Calculated properties

[r2SCAN meta-GGA] tetragonal Ti3Mo2Ni in P4/mmm: density = 7.295 g/cm³, mean distance to the nearest neighbour = 2.677 Å, lattice constant a = 3.125 Å, lattice constant c = 9.191 Å, mean distance from the Ni site to its 14 nearest neighbours = 2.841 Å
[r2SCAN meta-GGA] Cd3SeTe2 in Immm: density = 7.034 g/cm³, mean distance to the nearest neighbour = 2.914 Å, lattice constant a = 4.179 Å, lattice constant b = 5.974 Å, lattice constant c = 12.70 Å, mean distance from the Cd site to its 6 nearest neighbours = 2.981 Å
[r2SCAN meta-GGA] tetragonal TaTiPd2Cu2Al2 in P-4m2: density = 8.908 g/cm³, mean distance to the nearest neighbour = 2.654 Å, lattice constant a = 4.339 Å, lattice constant c = 6.166 Å, mean distance from the Ta site to its 14 nearest neighbours = 2.844 Å
[DFT (PBEsol)] orthorhombic ordered Sc2Se2.5S0.5 in Fdd2: density = 4.436 g/cm³, mean distance to the nearest neighbour = 2.614 Å, lattice constant a = 10.51 Å, lattice constant b = 22.66 Å, lattice constant c = 7.628 Å, mean distance from S to its 4 nearest neighbours = 2.565 Å
[r2SCAN meta-GGA] tetragonal BaSnN2 in P4/nmm: density = 6.594 g/cm³, mean distance to the nearest neighbour = 2.228 Å, lattice constant a = 4.109 Å, lattice constant c = 8.472 Å, mean distance from the Sn site to its first shell of neighbours = 2.024 Å
[r2SCAN meta-GGA] trigonal Cd3Be3Se5Te in P3m1: density = 5.174 g/cm³, mean distance to the nearest neighbour = 2.379 Å, lattice constant a = 4.019 Å, lattice constant c = 20.34 Å, mean distance from the Be site to its 4 nearest neighbours = 2.377 Å
[r2SCAN meta-GGA] Ni4CuAgAl6 in C2/m: density = 6.224 g/cm³, mean distance to the nearest neighbour = 2.485 Å, lattice constant a = 8.306 Å, lattice constant b = 5.868 Å, lattice constant c = 6.553 Å, β of the conventional cell = 108.4 °
[r2SCAN meta-GGA] tetragonal Sc3Mn2Pd in P4/mmm: density = 5.189 g/cm³, mean distance to the nearest neighbour = 2.883 Å, lattice constant a = 3.363 Å, lattice constant c = 9.936 Å, mean distance from the Sc site to its first shell of neighbours = 3.076 Å
[r2SCAN meta-GGA] tetragonal ordered BaAl2Si1.5Sn0.5 in P-4m2: density = 4.165 g/cm³, mean distance to the nearest neighbour = 2.810 Å, lattice constant a = 4.818 Å, lattice constant c = 10.06 Å, mean distance from the Sn site to its 4 nearest neighbours = 2.731 Å
[r2SCAN meta-GGA] tetragonal VTa2 in I4/mmm: density = 13.84 g/cm³, mean distance to the nearest neighbour = 2.733 Å, lattice constant a = 3.190 Å, lattice constant c = 9.735 Å, mean distance from the Ta site to its 14 nearest neighbours = 2.971 Å
[r2SCAN meta-GGA] Ta2W4Nb in R-3m: density = 16.97 g/cm³, mean distance to the nearest neighbour = 2.748 Å, lattice constant a = 4.542 Å, lattice constant c = 19.55 Å, mean distance from the Nb site to its 8 nearest neighbours = 2.786 Å
[r2SCAN meta-GGA] orthorhombic Ta5Mo3 in Cmmm: density = 14.55 g/cm³, mean distance to the nearest neighbour = 2.753 Å, lattice constant a = 9.010 Å, lattice constant b = 9.343 Å, lattice constant c = 3.234 Å, mean distance from the Ta site to its 8 nearest neighbours = 2.813 Å
[r2SCAN meta-GGA] rhombohedral HfMnCu3Zn in R3m (remark: not the ground state): density = 9.654 g/cm³, mean distance to the nearest neighbour = 2.592 Å, lattice constant a = 4.912 Å, lattice constant c = 12.09 Å, mean distance from Cu to its 6 nearest neighbours = 2.459 Å, mean distance from Mn to its 6 nearest neighbours = 2.463 Å
[r2SCAN meta-GGA] rhombohedral BaBi2B2O7 in R32: density = 6.573 g/cm³, mean distance to the nearest neighbour = 1.687 Å, lattice constant a = 5.150 Å, lattice constant c = 22.73 Å, mean distance from Bi to its 3 nearest neighbours = 2.073 Å
[r2SCAN meta-GGA] hexagonal CaNi3In2 in P6/mmm: density = 7.020 g/cm³, mean distance to the nearest neighbour = 2.674 Å, lattice constant a = 5.467 Å, lattice constant c = 4.075 Å, mean distance from the In site to its 6 nearest neighbours = 2.577 Å
[DFT (PBEsol)] ScGaN2 in R-3m: density = 5.742 g/cm³, mean distance to the nearest neighbour = 2.165 Å, lattice constant a = 3.094 Å, lattice constant c = 29.87 Å, mean distance from the Ga site to its 6 nearest neighbours = 2.149 Å